Formula, Space group, Case, Theory, Remark, Result, experiment
K2Zn3P2Br2, Ima2, -, PBEsol, doubtful: it includes the strain energy of another functional's geometry, energy of formation -0.70 eV per atom, -
Al2O3, Pna21, -, LAK, -, theoretical smallest direct gap 5.978 eV, "Al2O3 (sapphire, R-3c): band gap 9.0 eV (300 K)"
gold bismuth bromide AuBiBr4, "Cmmm, orthorhombic", -, r²SCAN+D3(BJ), -, mean electron mass 0.32 electron masses, -
Mg3ZnO4, Pmmm, -, LAK, -, theoretical band gap 3.93 eV, -
β-tritin tetranitride, -, -, PBE, doubtful, shear modulus (Hill average) 34.46 GPa; Young's modulus (Hill average) 93.28 GPa; elastic constant C11 140.6 GPa; elastic constant C12 95.38 GPa; elastic constant C13 62.75 GPa; elastic constant C33 240.7 GPa, "Sn3N4 (γ, spinel, Fd-3m): shear modulus 64 GPa (nanoindentation)"
cubic perovskite potassium trifluoromanganate, -, -, PBE, -, lattice constant a 4.234 Å; density 3.304 g/cm³; mean distance to the nearest neighbour 2.292 Å, "a = 4.19 Å (perovskite, cubic or pseudocubic perovskite cell), density 3.42 g/cm³ (perovskite)"
Ge3Si11, R3m, +0.5% uniaxial strain along [0001], revTPSS, -, "energy relative to the unstrained cell 0.263 meV/atom; uniaxial stress, positive in tension 0.847 GPa", -
A15 Mo3Pt, -, "biaxial ε∥ = +2%, (111) plane", PBE, -, lattice constant a 5.032 Å; density 12.60 g/cm³; mean distance to the nearest neighbour 2.589 Å; shortest distance from Pt to its first shell of neighbours 2.805 Å; longest distance from Pt to its first shell of neighbours 2.822 Å; strain normal to the (111) plane -2.694 %, unstrained Mo3Pt (Pm-3n): a = 4.987 Å
CdZn4STe4, "Imm2, orthorhombic", -, MACE-MPA-0+D3(BJ) (machine-learned potential), -, volume 27.7 Å³ per atom, -
indium gallium aluminum antimonide InGa4AlSb6, "Cm, monoclinic", -, PET-OMat-S (machine-learned potential), -, bulk modulus 42 GPa, -
intermetallic AlW6, "Fmmm, orthorhombic", -, PBEsol, -, density of states within about 0.2 eV of the Fermi level 0.480 states/eV per atom, -
BiSbSeTe2, -, "ultrathin sheet, ε_biax = +2% in plane", PBE+D3(BJ), -, "energy relative to the unstrained cell 5.723 meV/atom; mean in-plane stress, positive in tension 1.466 N/m", -
wurtzite SiGe, -, -, r2SCAN, -, volume 21.3 Å³ per atom, -
barium strontium oxide BaSr2O3, "P-3m1, trigonal", "P-3m1 chemical order, 17% hetero-pairs", rSCAN, -, theoretical band gap 2.82 eV, -
tin platinum telluride SnPt2Te6, -, ultrathin sheet, PBEsol, -, energy of formation -0.24 eV per atom, -
bismuth oxyselenide, "I4/mmm, tetragonal", "+1.5% uniaxial deformation along [001], cell otherwise fixed", HSEsol, -, theoretical band gap 1.00 eV, -
MgCuO2, P4mm, at 16 GPa, rev-vdW-DF2, -, density 5.127 g/cm³; mean distance to the nearest neighbour 1.922 Å; shortest distance from O to its first shell of neighbours 1.890 Å; longest distance from O to its first shell of neighbours 2.042 Å; change in volume -25.96 %, -
spinel dicobalt silicate, -, -, PBEsol, -, net moment 0.86 μB per atom, -
vanadium tantalum niobium carbide VTaNbC3, "C2/m, monoclinic", "C2/m chemical order, 56% hetero-pairs", r2SCAN, -, density 9.542 g/cm³; mean distance to the nearest neighbour 2.168 Å; lattice constant a 15.97 Å; lattice constant b 3.103 Å; lattice constant c 5.380 Å; β of the conventional cell 109.7 °, -
cubic potassium cadmium trifluoride, -, -, GW (G0W0@PBE), -, theoretical band gap 6.18 eV, -
lanthanum aluminum tantalum sulfide LaAlTa2S8, "Cm, monoclinic", "-3% (001) biaxial strain, out-of-plane dimension fixed", HSE06@PBE, -, theoretical smallest direct gap 1.863 eV, -
Na2FBr, Pmmn, -, PBE, -, volume 20.3 Å³ per atom, -
Hg2CuTi-type Ti2CoSi, -, -, LDA, -, largest spin moment on one atom 1.228 μB, -
FeCo3PtNi3, Pmm2, "+2.4% uniaxial strain along [010], other dimensions held", PBEsol, -, net moment 1.27 μB per atom, -
intermetallic Be3In, "P-6m2, hexagonal", -, PBEsol, without LO-TO splitting, top optical phonon 598 cm⁻¹, -
hafnium zirconium niobium nitride HfZrNbN3, "P3m1, trigonal", -, PBE, -, density of states within about 0.4 eV of the Fermi level 0.353 states/eV per atom, -
lead monoselenide, -, "ultrathin sheet, +0.5% in-plane uniaxial strain perpendicular to the shortest lattice vector", LDA, -, electron affinity 3.52 eV, -
Ru2Ni2GeSi3, "Pm, monoclinic", -, PET-OMat-S (machine-learned potential), -, energy of formation -0.45 eV per atom, -
CdSnGe2O7, "C2, monoclinic", -, LDA, -, theoretical band gap 1.75 eV, -
germanium disulphide, "Ibam, orthorhombic", "biaxial ε∥ = -1.2%, (001) plane", SCAN, -, hole mass (harmonic mean over directions) 1.724 m_e, -
β-strontium disilicide, "I41/amd, tetragonal", +2.4% uniaxial deformation along [001], CHGNet 0.3.0 (machine-learned potential), -, "energy relative to the unstrained cell 1.563 meV/atom; uniaxial stress, positive in tension 0.939 GPa", -
lead zirconium titanium oxide Pb3ZrTi2O9, "P4mm, tetragonal", -, SevenNet-l3i5 (machine-learned potential), -, volume 14.5 Å³ per atom, -